Formula & Space group & Method & Elastic shear modulus [GPa] & Elastic modulus [GPa] \\
\hline
NaSrSbO$_{4}$ & #14 & DFT-r2SCAN & 41 & 105 \\
Zr9C6As4 & R-3m & DFT-r2SCAN & 118 & 290 \\
ThW$_{2}$SiC & #63 & DFT-r2SCAN & 89 & 234 \\
Nb$_{4}$N$_{5}$ & #119 & DFT-r2SCAN & 199 & 496 \\
Zn$_{3}$TeS$_{2}$ & #9 & r²SCAN+rVV10 & 31 & 82 \\
MgSc$_{2}$Zr$_{2}$N$_{5}$ & #139 & DFT-PBEsol & 170 & 407 \\
Sc$_{8}$RhTi$_{31}$N$_{40}$ & #83 & DFT-r2SCAN & 186 & 455 \\
GdBi17Sb6Se36 & Pm & r²SCAN+rVV10 & 11 & 31 \\
copper zinc silicon sulfide (Cu$_{2}$ZnSiS$_{4}$) & #12 & r²SCAN+rVV10 & 23.6 & 61.6 \\
CaMgP$_{8}$ & #2 & r²SCAN+rVV10 & 31 & 79 \\
K$_{2}$MgTe$_{2}$ & #72 & r²SCAN+rVV10 & 8 & 20 \\
Zr10MnSb5 & I422 & DFT-r2SCAN & 57 & 147 \\
ilmenite sodium antimonate & #148 & DFT-r2SCAN & 42 & 108 \\
AcSi$_{2}$ & #131 & r²SCAN+rVV10 & 32 & 85 \\
Cu3Al5As2Se6 & I213 & r²SCAN+rVV10 & 34 & 89 \\
Sc3O4F & Cc & DFT-r2SCAN & 67 & 174 \\
Zr$_{4}$C$_{3}$H$_{2}$ & #166 & DFT-r2SCAN & 147 & 355 \\
CaTaN$_{2}$ & #227 & DFT-r2SCAN & 161 & 389 \\
CaY$_{2}$Be$_{2}$Si$_{2}$O$_{10}$ & #14 & DFT-r2SCAN & 89 & 221 \\
PmCd$_{2}$F$_{7}$ & #2 & r²SCAN+rVV10 & 43 & 116 \\
Li$_{9}$Cu$_{7}$Te$_{8}$ & #216 & r²SCAN+rVV10 & 32 & 80 \\
tetragonal indium monotelluride & - & DFT-r2SCAN & 13 & 34 \\
AlTi$_{3}$O$_{8}$ & #10 & r²SCAN+U & 116 & 297 \\
WNiP$_{8}$ & #163 & DFT-r2SCAN & 116 & 278 \\
MgHf$_{2}$ON$_{2}$ & #129 & DFT-r2SCAN & 155 & 383 \\
Pt$_{2}$Ti$_{5}$N$_{4}$ & #164 & DFT (LDA) & 118 & 309 \\
Tb$_{5}$SiSe$_{4}$ & #87 & DFT-r2SCAN & 47 & 118 \\
EuBi10HfGe12Te36 & C2 & r²SCAN+rVV10 & 13 & 33 \\
Ti$_{9}$CuC$_{6}$Sb$_{2}$ & #12 & DFT-PBEsol & 92 & 234 \\
MgWO$_{4}$·H$_{2}$O & #2 & DFT-r2SCAN & 31 & 80 \\
Y$_{4}$Si$_{2}$PO$_{8}$Cl & #11 & DFT-r2SCAN & 63 & 155 \\
Nb7V8AsO32 & P1 & r²SCAN+U & 107 & 277 \\